{"formula": "formation of CH2CC* and CH* from CH2C(C)CH* on ruthenium (0001) precovered with CN at an areal density of 3.9 × 10¹⁴ cm⁻²", "case": "cell cross-section 1.02 nm^2", "xc": "optB88-vdW//rev-vdW-DF2", "remark": "not checked against measurements; the layer rearranges into a higher form than its reference, and a lower one may exist", "reaction energy with each species adsorbed separately [eV]": -0.31}
{"formula": "the reaction Mo(CH2CHCH2)* + O* → Mo* + CH2CH(CH2)O* on Mo(321)", "xc": "r²SCAN+rVV10//rev-vdW-DF2", "remark": "this method puts whole depositions too far uphill", "reaction energy with each species adsorbed separately [eV]": 1.72}
{"formula": "conversion of Ru(CH3C(O)CC(CH3)O) to Ru plus CH3C(O)CC(CH3)O (all adsorbed) on a RuAl(100) slab terminated by Al atoms", "xc": "RPBE//rev-vdW-DF2", "remark": "this method puts whole depositions too far uphill", "reaction energy with each species adsorbed separately [eV]": -0.72}
{"formula": "reaction AlCpI2* → AlI2* + (Cp)* on Al/Sc-terminated Al3Sc(111)", "xc": "RPBE//rev-vdW-DF2", "remark": "this method puts whole depositions too far uphill", "reaction energy with each species adsorbed separately [eV]": -0.45}
{"formula": "Si0.5Ge0.5(100)-(2×1), with one Cl on each dimer atom", "case": "etch step (*Ge)2SiCl2 + HCl(g) → (*Ge)SiCl3 + *GeH (HCl breaking the Si-Ge back bond; once the site has reacted with 1 HCl), at the Si that starts bonded to Cl at 2.05, Cl at 2.07, Ge at 2.40 and Ge at 2.41 Å, whose 2.41 Å bond breaks, 1.22 nm² cell", "xc": "rev-vdW-DF2//r²SCAN+rVV10", "remark": "not checked against measurements; includes the strain of a crowded layer; one random arrangement of the alloy; other bonds change too", "ΔE_rxn from isolated reactants to product [eV]": 0.36}
{"formula": "CCHCHC(ads) → CCHCC(ads) + H(ads) on the Co(0001) surface", "xc": "rev-vdW-DF2", "remark": "not checked against measurements", "reaction energy with each species adsorbed separately [eV]": 0.38}
{"formula": "the reaction CH2CNCH2* → CH2N* + CH2C* on Al/Rh-terminated RhAl(110)", "xc": "RPBE//rev-vdW-DF2", "remark": "not checked against measurements", "reaction energy with each species adsorbed separately [eV]": 0.01}
{"formula": "reaction Ir(EtCp)(chd)* + O* → Ir(cyclo[CH2CHCHCHCHCH])(EtCp)* + OH* on Ir(211)", "case": "chd: 1,3-cyclohexadiene", "xc": "r²SCAN+rVV10//rev-vdW-DF2", "remark": "this method puts whole depositions too far uphill", "reaction energy with each species adsorbed separately [eV]": -1.18}
{"formula": "decomposition of SiClCH3* into CH3* + SiCl* on the Si-terminated (021) facet of TiSi2 in the C49 structure (cell axes a < c < b)", "xc": "RPBE//rev-vdW-DF2", "remark": "not checked against measurements", "reaction energy with each species adsorbed separately [eV]": -0.31}
{"formula": "reaction Ir(Me-amd)* → Ir(CH3NC(CH2)NCH3)* + H* on Si-terminated IrSi(011) (axes b < a < c)", "case": "Me-amd: N,N'-dimethylacetamidinate", "xc": "rev-vdW-DF2", "remark": "this method puts whole depositions too far uphill", "reaction energy with each species adsorbed separately [eV]": 0.25}
{"formula": "WOCl2(ads) → WOCl(ads) + Cl(ads) on the W(110) surface", "xc": "optB88-vdW//rev-vdW-DF2", "remark": "this method puts whole depositions too far uphill", "reaction energy with each species adsorbed separately [eV]": -0.86}
{"formula": "a-SiOₓ (x = 1.75, Si40O70 model)", "case": "reaction Si-Si + HF → Si-F + H-Si of one molecule with one Si-Si bond, at one 2.35 Å bond picked for a low product, with the attacked Si bonded to 3 O and 1 Si, and the leaving Si to 3 O and 1 Si at angles of 106°, 111° and 113° to the bond", "xc": "PBE0-D3(BJ) on r²SCAN+rVV10 geometries", "remark": "the same calculation in r2SCAN+rVV10 missed its lab check on reaction energies; the glass is a bond-switching model", "ΔE_rxn (vs. free molecule + empty glass, negative = favourable) [eV]": -1.74}
{"formula": "the reaction AlH(CH3)2* → Al(CH3)2* + H* on Al-terminated θ-CuAl2(001) precovered with 2.2 acac per nm²", "case": "1.83 nm² cell, acac: acetylacetonate", "xc": "RPBE//rev-vdW-DF2", "remark": "this method puts whole depositions too far uphill; the surface itself rearranges; the layer rearranges into a lower form than its reference; the layer has a lower arrangement that the search missed", "reaction energy with each species adsorbed separately [eV]": 0.44}
{"formula": "amorphous Ta2O5 film surface with an areal OH density of 4.7/nm²", "case": "reaction [C2H3O2]* + MoO2Cl2 → Cl* + [C2H3O2]MoO2Cl* at a full inhibitor layer of acetic acid (bound by AcOH + OH* → C2H3O2* + H2O; 3.9 per nm²), less one molecule per cell,, simulation cell cross-section 1.27 nm²", "xc": "HSE06-D3(BJ)//r²SCAN+rVV10", "remark": "not checked against measurements; in the adsorbed product the ligand only bridges to the surface; one patch of a glass that a learned potential made; the slab has a lower form", "final-state energy with products adsorbed, relative to reactants at infinite separation [eV]": -1.30}
{"formula": "reaction Pt(MeCp)(CH3)3* → Pt(MeCp)(CH3)2* + CH3* on Si-terminated PtSi(011) (axes b < a < c)", "xc": "rev-vdW-DF2", "remark": "this method puts whole depositions too far uphill", "reaction energy with each species adsorbed separately [eV]": -2.87}
{"formula": "amorphous Al2O3 film surface with an areal OH density of 7.2/nm²", "case": "reaction C3H9OSi* + H2 → C3H10OSi + H* at a full inhibitor layer of chlorotrimethylsilane (bound by SiMe3Cl + H* → SiC3H9* + HCl; 2.7 per nm²), simulation cell cross-section 1.11 nm²", "xc": "HSE06-D3(BJ)//r²SCAN+rVV10", "remark": "r2SCAN+rVV10 missed its lab check on layers' densities and losses; one patch of a glass that a learned potential made; other bonds change too; the slab has a lower form", "final-state energy with products adsorbed, relative to reactants at infinite separation [eV]": 0.88, "reaction energy to the fully separated products, referenced to the separated reactants [eV]": 2.23, "desorption energy E_des of the gas-phase product [eV]": 1.35}